Compound & Symmetry & Method & Result \\
\hline
CaCu₂Te₂ & R3̄m, #166 & HSE06 hybrid DFT & calculated least direct gap 1.81 eV; calculated band gap with spin-orbit coupling 0.92 eV \\
Rb₄P₃ & Cmcm, #63 & HSE06 hybrid DFT & calculated least direct gap 0.79 eV \\
Ca₈Zn₂Zr₃O₁₆ & C2/m, #12 & HSE06 hybrid DFT & calculated least direct gap 3.99 eV \\
KBa₃Pb₃Cl₁₃ & R3, #146 & r2SCAN meta-GGA & calculated least direct gap 4.54 eV \\
RbH₂S₃ & C2, #5 & HSE06 hybrid DFT & calculated least direct gap 3.34 eV; calculated band gap with spin-orbit coupling 3.15 eV \\
orthorhombic WF₆ & - & HSE06 hybrid DFT & calculated least direct gap 6.96 eV \\
GeSi₆C₇ & R3, #146 & HSE06 hybrid DFT & calculated least direct gap 3.01 eV; calculated band gap with spin-orbit coupling 2.29 eV \\
Cs₂Ag₂TeS & Pmma, #51 & HSE06+D3 & calculated least direct gap 1.91 eV; calculated band gap with spin-orbit coupling 1.72 eV; density 6.04 g/cm³; energy above competing phases 27 meV/atom \\